| Crystal | Symmetry | Functional | Lowest zone-centre optic mode frequency (negative when imaginary) [cm^-1] | Average electronic part of the relative permittivity | Long-wavelength index of refraction (isotropic average) | Birefringence (n_e − n_o) |
|---|---|---|---|---|---|---|
| CuAlBr4 | I-4 | PBEsol | 42.64 | 3.679 | 1.918 | 0.052 |